Computed values

Co2RuAl3 in No. 123 by r2SCAN => slope of ln(magnetic moment) vs. ln(volume) 6.24, bulk modulus −V(∂P/∂V) 182 GPa
alpha-MnAs in No. 194 by r2SCAN => modulus of the arsenic nuclear quadrupole coupling e²Qq/h 12.5 MHz, maximum arsenic nuclear quadrupole resonance (NQR) frequency 6.26 MHz
Ag2CoScF7 in Imma by r2SCAN+U => magnetic moment per atom 0.00 μB/atom
BaLa2P in No. 160 by r2SCAN+rVV10 => enthalpy of formation -0.83 eV atom⁻¹